First-principles data

Crystal & Space group & Case & Functional & Remark & Isotropic part of the ⁸⁹Y hyperfine tensor [MHz] & A_dip(⁸⁹Y) (A∥ = A_iso + 2A_dip) [MHz] \\
\hline
cubic Y2O3 & Ia-3 & vacancy of Y, charge +1, spin 1, on the Y site with 6 O at a mean 2.28 Å, about C1 symmetry, nucleus: Y with 6 O at 2.23 to 2.32 Å, 2.28 Å from the atom with the most spin & PBEsol on HSE06 geometries & the state is in doubt; the isotropic part lacks core polarization & 2.31 & -0.38 \\